Q: What does r²SCAN+rVV10 give for Zr(NEtMe)4 adsorbed on bare rutile SnO2(110) (coverage 0.58 per nm², intact) (remark: the gap nearly closes, so it's sensitive to the cell and method; at best metastable, as a reacted form is lower in r2SCAN+rVV10)?
A: The nonlocal dispersion contribution to the adsorption energy is -1.16 eV.